Computed values

ordered Ge0.25Si0.75 in C2/m, uniaxially strained by +0.75% along [100] by Tersoff (force field) -> energy relative to the unstrained structure 0.584 meV per atom, σ_uniaxial (tensile > 0) 1.201 GPa
W2GeSiO8 in C2/m by SevenNet-0 (machine-learned potential) -> Hill shear modulus 76.65 GPa, E_VRH 206.1 GPa, Voigt-Reuss-Hill Poisson ratio ν_VRH 0.344, longitudinal acoustic velocity (polycrystalline average) 6.407 km s⁻¹, transverse elastic wave velocity in the polycrystal 3.122 km s⁻¹, Debye temperature (elastic) 476.9 K